Calculated properties

Stillinger-Weber (force field) gives ZnCd3S2Te2 (Cmm2) a bulk modulus of 57 GPa.
MACE-MPA-0 (machine-learned potential) predicts that TaFeO4 (P2_1/c) (remark: not the ground state) has a volume of 11.5 Å³/atom.
DFT-PBEsol predicts that Pb4AuRh(100) surface (I422) (10.4 Å slab) has a work function of 3.88 eV.
DFT (LDA) predicts that a neutral Se-on-Mg antisite in MgCdSe2 (R3m) (28-atom cell) has a calculated widest gap near the Fermi level of 0.786 eV and a calculated gap between filled and empty levels of 0.786 eV.
DFT-PBE predicts that delta-SnAu(10-10) surface (P6_3/mmc) (3.8 Å slab) has a density of states within about 0.2 eV of the Fermi level of 0.680 states/eV per atom.
PET-MAD-S 1.6+D3(BJ) (machine-learned potential) gives Sb4Se3Te3 (C2/m) a formation energy of -0.21 eV/atom.
DFT (LDA) predicts that Se substituting for Te in Cd3ZnTe4 (P-43m) (1 in 16) (remark: doubtful: it includes the strain energy of another functional's geometry) has a substitution energy of -0.32 eV.
DFT-r2SCAN predicts that GaIn2AsSb2 (Imm2) has a volume of 25.0 Å³/atom.